Computed values

- K2NiF4-type barium orthoplumbate, element: O, temperature: 1200, vacancies: 2: PET-MAD corrected by r²SCAN, by classical dynamics (remark: from a line fitted to a curved Arrhenius plot) Arrhenius activation energy of oxygen diffusivity with 2% of oxygen sites unoccupied from MD simulations using a DFT-corrected machine-learning potential 0.65 eV